First-principles data

At the DFT (r2SCAN) level, a defect pair of hydrogen in an interstitial position and oxygen in an interstitial position in 4H-carborundum (4H polytype, charge -1, Cs symmetry, local vibrational mode: the 3rd highest of 4) (remark: the structure may be metastable in r2SCAN) shows a share of the mode's kinetic energy (on the defect's H) of 0.94 and an angle of the motion from the c axis (for the defect's H) of 16 degrees.
At the DFT (r2SCAN) level, C on O's site next to Si on Hf's site in monoclinic HfO2 [P21/c] (charge +2, at a 3-fold site of O, C1 symmetry, local vibrational mode: the highest of 2) shows a share of the mode's kinetic energy (on the defect's C) of 0.67, a share of the mode's kinetic energy (on an O 1.43 Å from the defect's C) of 0.18, a share of the mode's kinetic energy (on the defect's Si) of 0.08 and a share of the mode's kinetic energy (on an O 1.48 Å from the defect's C) of 0.06.
According to DFT (r2SCAN), silicon incorporated on the arsenic sublattice in GaAs (gallium monoarsenide) (charge -1, Td symmetry, local vibrational mode: the only one, 3-fold degenerate) has a share of the mode's kinetic energy (on the defect's Si) of 0.79, a share of the mode's kinetic energy (on a Ga 2.37 Å from the defect's Si, the highest in share of 4 such) of 0.05, a share of the mode's kinetic energy (on a Ga 2.37 Å from the defect's Si, the 2nd highest in share of 4 such) of 0.05, a share of the mode's kinetic energy (on a Ga 2.37 Å from the defect's Si, the 3rd highest in share of 4 such) of 0.05 and a share of the mode's kinetic energy (on a Ga 2.37 Å from the defect's Si, the 4th highest in share of 4 such) of 0.05.
According to DFT (r2SCAN), a defect pair of aluminum incorporated on the zirconium sublattice and hydrogen in an interstitial position in baddeleyite (zirconium(IV) oxide) (charge -2, C1 symmetry, local vibrational mode: the 2nd highest of 3) has a share of the mode's kinetic energy (on the defect's H) of 0.97 and a share of the mode's kinetic energy (on an O 1.88 Å from the defect's Al) of 0.02.
At the DFT (r2SCAN) level, a defect pair of substitutional carbon and oxygen in an interstitial position in Si (elemental silicon) (charge 0, Cs symmetry, local vibrational mode: the 2nd highest of 5) shows a share of the mode's kinetic energy (on the defect's C) of 0.71, a share of the mode's kinetic energy (on a Si 1.61 Å from the defect's O) of 0.15, a share of the mode's kinetic energy (on a Si 1.97 Å from the defect's C) of 0.05, a share of the mode's kinetic energy (on a Si 1.63 Å from the defect's O) of 0.05 and an angle of the motion from a ⟨110⟩ direction (for the defect's C) of 1 degrees.
According to DFT (r2SCAN), a defect pair of a nitrogen-on-oxygen antisite defect and hydrogen in an interstitial position in sinoite (disilicon dinitride oxide) (charge 0, Cs symmetry, local vibrational mode: the highest of 2, mainly a stretch of N-H) has a share of the mode's kinetic energy (on the defect's H) of 0.94 and a share of the mode's kinetic energy (on the defect's N) of 0.07.
At the DFT (r2SCAN) level, a defect pair of boron incorporated on the germanium sublattice and hydrogen in an interstitial position in zincblende Si0.5Ge0.5 (an ordered alloy, charge 0, C3v symmetry, local vibrational mode: the 3rd highest of 6) shows a share of the mode's kinetic energy (on the defect's B) of 0.77, a share of the mode's kinetic energy (on a Si 1.63 Å from the defect's H) of 0.09, a share of the mode's kinetic energy (on a Si 2.08 Å from the defect's B, the highest in share of 3 such) of 0.04, a share of the mode's kinetic energy (on a Si 2.08 Å from the defect's B, the 2nd highest in share of 3 such) of 0.04, a share of the mode's kinetic energy (on a Si 2.08 Å from the defect's B, the 3rd highest in share of 3 such) of 0.04 and an angle of the motion from a ⟨111⟩ direction (for the defect's B) of 0 degrees.
According to DFT (r2SCAN), a defect pair of aluminum incorporated on the gallium sublattice and silicon incorporated on the gallium sublattice in InGaZnO4 (indium gallium zinc oxide) [P2/m] (Ga and Zn ordered in rows, charge +1, C1 but nearly Cs symmetry, local vibrational mode: the highest of 6, mainly a stretch of O-Si) has a share of the mode's kinetic energy (on an O 1.63 Å from the defect's Si) of 0.52 and a share of the mode's kinetic energy (on the defect's Si) of 0.41.